Computed values

## W3GaAl3Ge2 [C2], neutral C_i, 27-atom supercell, referenced to the pure elements
PBEsol results
defect formation energy: 2.18 eV

## NbW4Mo5 [P4/mmm], neutral Mo_Nb, 40-atom supercell, referenced to the pure elements
PBEsol results
defect formation energy: 0.33 eV

## MgCdZnO3 [P2/m], neutral v_O (next to 2 Cd and 4 Mg), 24-atom supercell, referenced to the pure elements
LDA results
remark: doubtful: it includes the strain energy of another functional's geometry
defect formation energy: 4.61 eV

## A-type promethium oxide, neutral v_O (6-fold site), O-rich limit, 30-atom supercell
mBEEF results
remark: doubtful: it includes the strain energy of another functional's geometry
defect formation energy: 6.47 eV

## SrPb3S4 [Cmmm], neutral v_Sr, 32-atom supercell, referenced to the pure elements
WC results
remark: doubtful: it includes the strain energy of another functional's geometry
defect formation energy: 6.58 eV

## Ta3WS7Se [Cm], neutral S_i, 36-atom supercell, referenced to the pure elements
SOGGA results
remark: doubtful: it includes the strain energy of another functional's geometry
defect formation energy: 1.15 eV

## LiSc2NbN4 [Fmm2], neutral v_Li, 32-atom supercell, referenced to the pure elements
r2SCAN results
defect formation energy: 3.72 eV

## ScPtNiSn [F-43m], neutral Sn-on-Pt antisite, 32-atom cell, from the pure elements
r2SCAN results
defect formation energy: 2.76 eV

## Ta2Mo5 [R-3m], neutral v_Mo (next to 10 Mo and 4 Ta), Ta-rich limit, 28-atom supercell
HSE06 results
remark: doubtful: it includes the strain energy of another functional's geometry
defect formation energy: 4.03 eV

## In4Se3S, neutral In vacancy (site 3 of 8) in a sheet, 32-atom cell, from the pure elements
r2SCAN+rVV10 results
remark: doubtful: it includes the strain energy of another functional's geometry
defect formation energy: 2.83 eV

## TaTi3Si2Ge2 [Pmm2], neutral Ta_Ge (site 1 of 2), 32-atom supercell, referenced to the pure elements
r2SCAN results
defect formation energy: 0.89 eV

## Au3Al2 [R-3m], neutral Al_Au (12-fold site), Au-rich limit, 35-atom supercell
MACE-MPA-0 (machine-learned potential) results
defect formation energy: 0.76 eV

## HfZrTiPdNi3As4 [P1], neutral v_As (7-fold site), 33-atom supercell, referenced to the pure elements
PET-OMat-S (machine-learned potential) results
defect formation energy: 3.18 eV

## Ca2AuGa [Fm-3m], neutral Ga interstitial, 32-atom cell, from the pure elements
r2SCAN results
defect formation energy: 0.73 eV

## Ru7CoAl8 [Cmmm], neutral Co_Ru (site 1 of 4), 32-atom supercell, referenced to the pure elements
vdW-DF-C09 results
remark: doubtful: it includes the strain energy of another functional's geometry
defect formation energy: -0.05 eV

## Mg2YBiO6 [R3], neutral Y vacancy, 40-atom cell, from the pure elements
optB86b-vdW results
remark: doubtful: it includes the strain energy of another functional's geometry
defect formation energy: 13.87 eV